Simulation summary

compound, space group, case, method, result
C15 TaCr2, -, "magnesium substitutional on tantalum (Mg_Ta), 1-in-8 replacement", DFT (PBEsol), average DOS within approximately ±0.4 eV of the Fermi level 0.815 states/eV per atom
PtIn, "Pm-3m, no. 221", -, r2SCAN-L, volume 18.1 Å³ per atom
BaSrPt2Al12, I4/mmm, -, DFT (r2SCAN), formation enthalpy -0.55 eV/atom
Mg4IrRh3, R-3m, "(10-10) surface, 5.0 Å film", optB88-vdW, workfunction 3.89 eV